Computed values

According to transition-state theory on r²SCAN+rVV10 (no better than guessing on published processes), the initial uptake of HfCl4 after the inhibitor pyridine (100 Pa; a layer with a one-molecule gap in each cell wherever it stays) on pristine Cu(111) against hydroxylated m-ZrO$_{2}$(-111) carrying 4.5 μ-OH per nm² (precursor pressure of 10 Pa) (remark: this method missed its lab check on sticking probabilities; first steps on ideal surfaces, not a film's selectivity; the limits are for a further step that takes 1 s or no time; this approach missed its lab check on selectivity; uptake on Cu(111) is rough; uptake on ZrO2 may be too high) has a lower limit of log10 r$_{uptake}$(Cu(111)) − log10 r$_{uptake}$(ZrO$_{2}$) at 150 °C of -7.9, a lower limit of log10 r$_{uptake}$(Cu(111)) − log10 r$_{uptake}$(ZrO$_{2}$) at 250 °C of -9.4, a lower limit of log10 r$_{uptake}$(Cu(111)) − log10 r$_{uptake}$(ZrO$_{2}$) at 350 °C of -7.2, an upper limit of log10 of the uptake rate on Cu(111) over that on ZrO$_{2}$ at 150 °C of 0.0, an upper limit of log10 of the uptake rate on Cu(111) over that on ZrO$_{2}$ at 250 °C of 0.0 and an upper limit of log10 of the uptake rate on Cu(111) over that on ZrO$_{2}$ at 350 °C of 0.0.